DFT results

CoNiSi4 (No. 141) | r2SCAN | D_calc 5.04 g cm⁻³ | atomization energy per atom 5.09 eV per atom | electronic density of states at the Fermi level N(EF) 0.169 per eV per atom